| Formula | Space group | System | Functional | Remark | Result |
|---|---|---|---|---|---|
| ordered AlP0.6As0.4 | I-4m2, tetragonal | -1.5% biaxial strain in the (110) plane | DFT-r2SCAN | - | lattice constant a 3.931 angstrom; c-axis lattice parameter 27.34 angstrom; density ρ 2.971 g cm⁻³; average distance from each atom to its closest neighbor 2.389 angstrom; minimum first-shell coordination distance d_min of Al 2.372 angstrom; longest Al bond length in the first coordination shell 2.427 angstrom |
| Sr2PtO2S2 | Imm2, orthorhombic | +1% uniaxial strain along [001], other dimensions held | DFT-PBE | - | computed band gap 0.00 eV |
| ordered Ge0.3Si0.7 | R3m, rhombohedral | -1.6% biaxial strain in the (010) plane | GFN1-xTB (tight binding) | doubtful: the gap is so narrow that the bands may be crossed or inverted | computed direct gap Eg,dir 0.578 eV |
| ordered HgMn2Se2.5Te0.5 | P3m1, trigonal | - | SevenNet-l3i5 (machine-learned potential) | without LO-TO splitting | highest optical phonon frequency at Γ 184 cm⁻¹ |
| InGa3N3Sb | Pmm2, orthorhombic | +1.6% uniaxial strain along [100], other dimensions held | DFT-r2SCAN | - | N(E) within ~0.2 eV of EF 0.127 states/eV per atom |
| ordered In0.5Ga0.5N | P3m1, trigonal | - | PET-MAD-S 1.6 (machine-learned potential) | - | cell volume per atom 13.4 Å^3/atom |
| Ca2TiSnO6 | P4/mmm, tetragonal | - | RPBE | doubtful | harmonic average of the effective mass of holes over crystal directions 1.183 m0 |
| HoMn12C6 | R-3m | - | DFT-PBE | - | cell volume per atom 9.8 Å^3/atom |